At the r2SCAN+DMFT at 600 K with no U on the anions and a fixed double counting, paramagnetic, from the conductivity under 0.5 eV level, Mn3FeTe4 [P-3m1, trigonal] (double counting: fixed, bands: r2scan, kelvin: 600, wavelength: 5000) shows a plasma energy from the DMFT conductivity integrated up to 0.5 eV of 2.70 eV.